Simulation summary

formula & method & remark & maximum energy along the proposed reaction path, relative to the adsorbed reactant [eV] \\
\hline
surface reaction OOH_ads → OH_ads + O_ads on single-crystal Ir(111) & optB88-vdW//rev-vdW-DF2 & the same calculation in rev-vdW-DF2 missed its lab check; no saddle was found on the path & 0.00 \\